Calculated properties

Q: What does GGA-PBEsol give for Al<sub>2</sub>NP (R3m, No. 160)?
A: The Voigt–Reuss–Hill shear modulus is 53.36 GPa, the modulus of elasticity (Hill average) is 138.4 GPa, the stiffness matrix element C11 is 181.2 GPa, the stiffness matrix element C12 is 66.25 GPa, the stiffness matrix element C13 is 68.83 GPa and the stiffness matrix element C33 is 270.0 GPa.

Q: What does GGA-PBEsol give for FeSeS (Pmn2<sub>1</sub>, No. 31) (+2.4% equibiaxial strain in (100))?
A: The a-axis lattice constant is 3.409 angstrom, the unit-cell edge length b is 4.674 angstrom, the c-axis lattice parameter is 5.662 angstrom, the ρ<sub>calc</sub> is 6.143 g/cc, the mean NN distance is 2.280 angstrom and the minimum first-shell coordination distance d<sub>min</sub> of S is 2.251 angstrom.

Q: What does PBEsol+D3 give for cubic CsHgCl<sub>3</sub> (Pm-3m, No. 221) (-1.5% [110] uniaxial strain) (remark: without LO-TO splitting)?
A: The top zone-centre optical mode is 250 cm-1.

Q: What does GGA-PBE give for SrFeCO<sub>2</sub> (P4/mmm, No. 123) (+1.5% strain along the [001] axis, no transverse cell relaxation)?
A: The electronic density of states near the Fermi level (within about 0.2 eV) is 0.350 states/eV per atom, the degree of spin polarisation around E<sub>F</sub> is 0.61 %, the maximum local spin moment is 2.140 Bohr magnetons, the strain energy E<sub>s</sub> is 2.615 meV per atom and the uniaxial normal stress (compression negative) is 4.737 GPa.

Task: estimate the GGA-PBEsol result for MgZnSSe (R3m).
Answer: average volume per atom 23 A^3/atom

Q: What does GGA-PBE give for NbCr<sub>3</sub>O<sub>8</sub> (Pm, No. 6)?
A: The average volume per atom is 11 A^3/atom.

Task: estimate the GGA-PBE result for SnSi<sub>4</sub>Ge<sub>5</sub> (Cm, No. 8) (remark: doubtful: it includes the strain energy of another functional's geometry).
Answer: ΔE<sub>f</sub> 0.1 eV/atom

Task: estimate the GGA-PBEsol result for Pb<sub>2</sub>LaNbO<sub>6</sub> (Fm-3m, No. 225).
Answer: average volume per atom 16 A^3/atom

Task: estimate the LDA result for SnGe<sub>3</sub>Si<sub>12</sub> (R3m, No. 160).
Answer: calculated VBM–CBM gap 0.0 eV

Task: estimate the GGA-PBEsol result for B2 AuCd.
Answer: K<sub>0</sub> 119 GPa

Task: estimate the rev-vdW-DF2 result for Hf<sub>2</sub>S<sub>2</sub>SeTe (P3m1, No. 156).
Answer: average volume per atom 24 A^3/atom

Q: What does r²SCAN give for SiSn (P3m1, No. 156)?
A: The Debye temperature from elastic constants is 335.8 K.

Q: What does rev-vdW-DF2 give for MoSeTe (P6<sub>3</sub>mc, No. 186) (+1% equibiaxial strain in (0001))?
A: The average volume per atom is 23 A^3/atom.

Q: What does r²SCAN give for Mn<sub>2</sub>Co<sub>3</sub>Ni<sub>3</sub> (Pmm2, No. 25)?
A: The electronic density of states near the Fermi level (within about 0.2 eV) is 0.719 states/eV per atom, the degree of spin polarisation around E<sub>F</sub> is -31.81 % and the maximum local spin moment is 3.350 Bohr magnetons.

Q: What does AM05 give for CaBAs (C2/m, No. 12)?
A: The electronic density of states near the Fermi level (within about 0.2 eV) is 0.744 states/eV per atom.

Task: estimate the PET-OMat-S (machine-learned potential) result for CoPd (P3m1) (+1.2% uniaxial strain along [0001]).
Answer: average volume per atom 13 A^3/atom

Task: estimate the LDA result for Zr<sub>4</sub>Pt<sub>3</sub>NiGe<sub>4</sub> (R3m, No. 160).
Answer: hole conductivity effective mass (directional harmonic mean) 0.493 m_e

Task: estimate the RPBE result for HfSc3N4 (Pm-3m) (+3% uniaxial strain along [001]).
Answer: calculated VBM–CBM gap 0.0 eV

Task: estimate the GGA-PBEsol result for ZnO (zinc(II) oxide) (remark: doubtful).
Answer: low-frequency dielectric constant 11
Experiment gives it a static permittivity of 8.84 (compressional-mode transducer orientation).

Q: What does GGA-PBEsol give for ZrTiV<sub>2</sub>Si<sub>4</sub> (Pmmm, No. 47)?
A: The average volume per atom is 14 A^3/atom.

Q: What does PET-MAD-S 1.6 (machine-learned potential) give for a 2D sheet of W<sub>2</sub>MoS<sub>3</sub>Se<sub>3</sub> (in-plane uniaxial ε = +2.4%, ⊥ shortest lattice translation)?
A: The strain energy E<sub>s</sub> is 6.757 meV per atom and the uniaxial stress as force per unit width (positive for tension) is 2.849 N/m.

Task: estimate the LDA result for SnSi3C2Ge2 (P3m1) (+2% biaxial strain in the (0001) plane).
Answer: average volume per atom 17 A^3/atom

Q: What does HSE06@PBE give for ZrSi<sub>5</sub>N<sub>8</sub> (Pm, No. 6) (same cell size and shape as GeSi<sub>5</sub>N<sub>8</sub>)?
A: The calculated minimum direct band gap is 4.527 eV.

Task: estimate the MACE-MPA-0 (machine-learned potential) result for SnWO<sub>5</sub> (Amm2, No. 38) (+2% equibiaxial strain in (010)).
Answer: average volume per atom 15 A^3/atom

Q: What does r²SCAN give for Ba<sub>2</sub>STe (R-3m, No. 166) (+1.5% equibiaxial strain in (0001))?
A: The strain energy E<sub>s</sub> is 2.852 meV per atom and the mean in-plane stress σ<sub>∥</sub> (positive = tensile) is 0.849 GPa.

Q: What does GGA-PBEsol give for Pb<sub>2</sub>ZrTiO<sub>6</sub> (PZT 50/50) (P4mm, No. 99) (-1% equibiaxial strain in (100)) (remark: without LO-TO splitting)?
A: The top zone-centre optical mode is 775 cm-1.

Task: estimate the GGA-PBE result for rock salt scandium monosulfide (+3% equibiaxial strain in (111)).
Answer: lowest optical phonon frequency at Γ (imaginary shown as negative) 283.2 cm-1

Q: What does LDA give for Ge<sub>3</sub>Si (P-3m1, No. 164) (+2% equibiaxial strain in (11-20))?
A: The a-axis lattice constant is 3.975 angstrom, the c-axis lattice parameter is 13.20 angstrom, the ρ<sub>calc</sub> is 4.588 g/cc, the mean NN distance is 2.422 angstrom, the minimum first-shell coordination distance d<sub>min</sub> of Ge is 2.412 angstrom and the longest center-to-vertex distance in the Ge coordination polyhedron is 2.488 angstrom.

Task: estimate the GGA-PBEsol result for TiHf2NbO8 (Pmmm) (+2.4% biaxial strain in the (100) plane).
Answer: a-axis lattice constant 3.060 angstrom, unit-cell edge length b 6.873 angstrom, c-axis lattice parameter 6.905 angstrom, ρ<sub>calc</sub> 7.155 g/cc, mean NN distance 2.049 angstrom and minimum first-shell coordination distance d<sub>min</sub> of Hf 2.041 angstrom

Q: What does GGA-PBE give for SrNi<sub>2</sub>GaSi (I4mm, No. 107)?
A: The electronic density of states near the Fermi level (within about 0.2 eV) is 0.614 states/eV per atom.

Task: estimate the LDA result for a 2D sheet of TaS<sub>2</sub> (tantalum(IV) sulfide).
Answer: E<sub>vac</sub> − E<sub>F</sub> 6.1 eV

Task: estimate the SCAN result for SnPbTi<sub>2</sub>O<sub>6</sub> (P4mm, No. 99) (remark: doubtful: it includes the strain energy of another functional's geometry).
Answer: ΔE<sub>f</sub> -2.5 eV/atom